HISS gives the (100) surface plane of monoclinic CaSc2Zn9 (#12) (8.5 Å slab) (remark: doubtful: it includes the strain energy of another functional's geometry) a surface energy per unit area of 1.29 J m⁻².
SevenNet-l3i5 (machine-learned potential) predicts that the (110) surface of TaNiAl2 (P4/mmm) (6.0 Å film) has a surface energy per unit area of 1.77 J m⁻².
DFT (LDA) predicts that the (001) surface plane of cubic CoPSe (cobalt phosphoselenide) (#198) (8.3 Å slab) (remark: doubtful: it includes the strain energy of another functional's geometry) has a surface energy per unit area of 1.33 J m⁻².
DFT-HSE06 gives the (100) surface plane of tetragonal Fr2MgF4 (#139) (4.2 Å slab) a surface energy per unit area of 0.24 J m⁻².
r2SCAN+SOC predicts that the (010) surface plane of monoclinic HfTa2MoC4 (#12) (4.7 Å slab) (remark: doubtful: it includes the strain energy of another functional's geometry) has a surface energy per unit area of 3.45 J m⁻².
vdW-DF3-opt1 predicts that the (010) surface plane of orthorhombic Pt2B (#58) (11.2 Å slab) (remark: doubtful: it includes the strain energy of another functional's geometry) has a surface energy per unit area of 2.32 J m⁻².
DFT-PBEsol predicts that the (001) surface plane of orthorhombic SnS (tin monosulfide) (#19) (8.3 Å slab) has a surface energy per unit area of 0.27 J m⁻².
PET-OMAD-S (machine-learned potential) predicts that the (001) surface of Sc3Ag2Ga4 (C2/m) (7.3 Å film) has a surface energy per unit area of 1.17 J m⁻².
DFT-r2SCAN gives the (100) surface of Cs2OsCl5Br (I4mm) (10.9 Å film) (remark: doubtful: the reference from which the result counts may be unsound) a surface energy per unit area of 0.10 J m⁻².
PET-MAD-S 1.6 (machine-learned potential) predicts that the (11-20) surface of MgHgTe2 (P3m1) (4.6 Å film) has a surface energy per unit area of 0.24 J m⁻².
PET-MAD-S 1.6+D3(BJ) (machine-learned potential) gives the (010) surface of Sr2ZnNBi (P21/m) (8.4 Å film) a surface energy per unit area of 0.92 J m⁻².
TM predicts that the (001) surface of YbBr2 (Pbcn) (10.8 Å film) (remark: doubtful: it includes the strain energy of another functional's geometry) has a surface energy per unit area of 0.40 J m⁻².
DFT-r2SCAN gives the (010) surface of Ba2Se3 (P-1) (4.9 Å film) a surface energy per unit area of 0.51 J m⁻².
HSEsol gives the (010) surface plane of monoclinic MgCdHgTe3 (#8) (6.9 Å slab) (remark: doubtful: it includes the strain energy of another functional's geometry) a surface energy per unit area of 0.30 J m⁻².
DFT-r2SCAN predicts that the (11-20) surface plane of hexagonal Hf4GeC2Bi (#187) (5.0 Å slab) has a surface energy per unit area of 1.91 J m⁻².
DFT-HSE06 predicts that the (100) surface plane of monoclinic RbO8 (#12) (7.0 Å slab) (remark: doubtful: it includes the strain energy of another functional's geometry) has a surface energy per unit area of 0.03 J m⁻².